Calculated properties

| formula | space group | system | functional | remark | result | expt. |
|---|---|---|---|---|---|---|
| SrO | Pm-3m | - | r²SCAN | has imaginary modes | largest imaginary phonon frequency -88 1/cm; ω<sub>max</sub> 461 1/cm; maximum ω<sub>LO</sub>(Γ) 461 1/cm | SrO (Fm-3m): zone-centre LO phonon 487 cm⁻¹ (approximate, from high-frequency cut-off, second-order Raman) |
| CuZn2AlS4 | I-42m | at 300 K | r²SCAN | - | lattice thermal conductivity (κ<sub>l</sub>) along [100] 12 W/m·K; lattice thermal conductivity along [010] 12 W/m·K; phonon thermal conductivity parallel to c 12 W/m·K | - |
| Sr3BiAs | Pmmn | holes | HSE06 + SOC | - | thermopower S with 1e+18 carriers/cm³ at 300 K 469 μV K⁻¹; thermopower S with 1e+19 carriers/cm³ at 300 K 274 μV K⁻¹; thermopower S with 1e+20 carriers/cm³ at 300 K 99 μV K⁻¹; thermopower S with 1e+21 carriers/cm³ at 300 K 48 μV K⁻¹ | - |
| α-nickel molybdate | - | - | r2SCAN+U | - | average self-force constant of Ni 197 N/m; average self-force constant of Mo 801 N/m; average self-force constant of O 263 N/m | - |